Computed values

At the transition-state theory on optB88-vdW//r²SCAN+rVV10 level, the reaction Ru(EtCp)* + H2 → RuH* + EtCpH on amorphous HfO2 with 6.7 OH per nm², carrying the product of O-H* + Ru(EtCp)(dmpd) → O-Ru(EtCp)* + Hdmpd (1.19 nm² cell, gas at 10 Pa) (remark: not checked against measurements; from a constrained structure, not a true saddle; one patch of a glass that a learned potential made; the reference surface relaxed to a lower form; with estimated vibrations) shows a lg(r_net / s⁻¹) per site, competing pathways excluded, T = 150 °C of -28.0, a lg(r_net / s⁻¹) per site, competing pathways excluded, T = 250 °C of -21.1, a lg(r_net / s⁻¹) per site, competing pathways excluded, T = 350 °C of -16.5 and a lg(r_net / s⁻¹) per site, competing pathways excluded, T = 450 °C of -13.2.